Calculated properties

According to HISS, a regular Si-Si bond with added N near the interface of SiO2 on Si0.5Ge0.5(001) strained to Si (1.6 Å into the Si0.5Ge0.5 from interface 1) (remark: one site in one model; the defect moves or rebonds away from this site; not checked against measurements) has a passivation reaction energy (negative if exothermic) exchanging atoms with N2 molecules (Fermi level at mid-gap of Si0.5Ge0.5) of -1.66 eV and a passivation reaction energy (negative if exothermic) from NH3, releasing 3/2 H2 (Fermi level at mid-gap of Si0.5Ge0.5) of -0.44 eV. At the DFT (PBEsol) level, Be-Hf co-doped wurtzite GaN with 4.17% Be and 4.17% Hf on the cation sites (no applied stress, one SQS realization with cell contents Ga44Be2Hf2N48) (remark: not checked against measurements) shows a lattice constant a of 3.184 Å and a lattice constant c of 5.173 Å. According to one-shot HSE06 on r²SCAN+rVV10 orbitals and geometries, a freestanding (101)-oriented ZrO2 thin film 8 cation layers thick, cut from the ferroelectric orthorhombic Pca2_1 phase (polar c axis, 1 O adsorbed as peroxide per 37 Å² cell on each surface) (remark: not checked against measurements; includes the effect of the field from its faces' net charge; it may have no barrier to the lower form; only metastable) has an excess energy per surface area (mean of both faces, relative to the crystal and free O2 at 0 K) of 1.817 J/m² and an energy relative to the bulk monoclinic (P21/c) phase and free O2 at 0 K of 588.0 meV per cation. At the r2SCAN meta-GGA level, an O atom (bonded to 2 In and 1 Ga; 2.76 Å from the defect) at interstitial H (charge -1; as H on metal; nearest metals In at 1.8 Å, Ga at 1.9 Å, Ga at 2.6 Å, In at 2.7 Å and Ga at 3.2 Å) in amorphous In-Ga mixed oxide with a molar In-to-Ga ratio of 1:2 (remark: such values missed their lab check; a learned potential made the glass; usually not the lowest form at this charge) shows a quadrupole coupling C_Q of ¹⁷O of 6.70 MHz and a field-gradient asymmetry η of 0.25.